Simulation summary

Calculations on Li4SSe in P4/mmm with DFT-PBEsol yield a bulk modulus B of 38 GPa.

With PET-OMat-S (machine-learned potential), we obtain for Ge1 O8 Si2 Sn1 in Cmmm a bulk modulus B of 224 GPa.

Calculations on Li1 Nb1 Te2 in P63/mmc with PET-OMat-S (machine-learned potential) yield a bulk modulus B of 49 GPa.

Calculations on LuIrF6 in R-3 with BLYP yield a bulk modulus B of 26 GPa.

Calculations on Ga1 La1 Ni1 Pt1 in R3m with DFT-PBEsol yield a bulk modulus B of 99 GPa.

With DFT-HSE06, we obtain for Ag2 Cd1 La1 in R-3m a bulk modulus B of 56 GPa.

Calculations on Cd5 S5 Se1 Zn1 in P3m1 with PET-MAD-S 1.6 (machine-learned potential) yield a bulk modulus B of 61 GPa.

Calculations on Fe2 Ga3 Ti3 in P-62m with MACE-MPA-0 (machine-learned potential) yield a bulk modulus B of 115 GPa.

With DFT-PBEsol, we obtain for Au1 La1 Pd2 in R-3m a bulk modulus B of 84 GPa.

Calculations on Nb6Mn4CoPd in I4/mmm with DFT-PBEsol yield a bulk modulus B of 222 GPa.

With PET-MAD-S 1.6 (machine-learned potential), we obtain for Ge1 Se2 Ta1 in P-6m2 a bulk modulus B of 64 GPa.

With MACE-MPA-0 (machine-learned potential), we obtain for Al1 In1 Mg1 O4 in Imma a bulk modulus B of 157 GPa.